Simulation summary

| Compound | Space group | System | Method | Remark | Result |
|---|---|---|---|---|---|
| fluorite-type mercuric fluoride (111) deposited on fluorite calcium fluoride (111) | - | - | r2SCAN+rVV10 with HSE06 band edges | - | valence band offset Ev(film) − Ev(substrate) 1.12 eV; conduction band offset Ec(film) − Ec(substrate) -5.89 eV |
| Pm-3m KZnF3(100) on Pbca PdS2(001) | - | - | r2SCAN+rVV10 with HSE06 band edges | - | valence band offset Ev(film) − Ev(substrate) -2.23 eV; conduction band offset Ec(film) − Ec(substrate) 3.24 eV |
| orthorhombic Sr3GeO(010) on top of monoclinic niobium pentoxide (111) | - | - | r2SCAN+rVV10 | - | W_sep 1.91 J m-2; shortest nearest-neighbour distance across the interface 1.83 Å; interfacial dipole -1.79 eV |
| platinum disulfide/Mo0.25W0.75Se2 heterobilayer | - | - | r2SCAN+rVV10 with HSE06 band edges | this method failed a lab check: barrier for holes | valence band offset Ev(bottom layer) − Ev(top layer) 1.48 eV |
| Ba2YTaO6 | I4/m | - | r2SCAN | - | heat of formation -3.48 eV per atom |
| cubic strontium titanate (100) on top of rhombohedral cadmium cyanamide (01-12) | - | - | r2SCAN+rVV10 | - | W_sep 0.947 J m-2; shortest nearest-neighbour distance across the interface 2.22 Å; interfacial dipole 0.766 eV |
| bcc molybdenum(110) on top of hexagonal beryllium oxide (11-20) | - | - | r2SCAN+rVV10 | this method failed a lab check: work of separation | W_sep 1.19 J m-2 |
| Pm-3m TaIr3(100) on P42/mnm MgH2(110) | - | - | r2SCAN+rVV10 with HSE06 band edges | this method failed a lab check: a barrier's change between two metals on one substrate | electron barrier height 1.94 eV; hole barrier height 2.94 eV |
| rhombohedral indium fluoride (01-12) deposited on tetragonal AlInP2(100) [zincblende (110)] | - | - | r2SCAN+rVV10 with HSE06 band edges | - | valence band offset Ev(film) − Ev(substrate) -4.87 eV; conduction band offset Ec(film) − Ec(substrate) -0.617 eV |
| monoclinic ordered CaGe0.75Si0.25 | No. 6 | partner: GaN(10-10) | PBEsol with HSE06's edges | - | PBEsol n-SBH for a contact to GaN(10−10) with HSE06 band-edge positions 1.00 eV; hole Schottky barrier ΦBp at the interface with GaN(10−10) from PBEsol using HSE06 band edges 2.20 eV |
| MgAl2S4 on HfNBr | - | - | r2SCAN+rVV10 with HSE06 band edges | - | conduction band offset Ec(top layer) − Ec(bottom layer) 1.10 eV |
| rhombohedral cadmium chloride (0001) on top of ε-GaSe(0001) | - | - | r2SCAN+rVV10 | - | W_sep 0.233 J m-2; shortest nearest-neighbour distance across the interface 3.81 Å; interfacial dipole -0.0387 eV |
| cubic strontium telluride (100) deposited on tetragonal Ca4Sb2O(001) | - | - | r2SCAN+rVV10 with HSE06 band edges | - | valence band offset Ev(film) − Ev(substrate) -0.747 eV; conduction band offset Ec(film) − Ec(substrate) 0.0864 eV |
| cubic OTi3W | No. 221 | - | r2SCAN | - | calculated band-gap energy 0.00 eV |
| tetragonal Ni2Si2Y | No. 139 | partner: Mg(0001) | r2SCAN+rVV10 | - | Wad on Mg(0001) (r²SCAN+rVV10) 2.14 J m-2 |
| cubic cadmium telluride (110) on top of tetragonal MgAs4(100) | - | - | r2SCAN+rVV10 | - | W_sep 0.333 J m-2; shortest nearest-neighbour distance across the interface 2.62 Å; interfacial dipole 0.292 eV |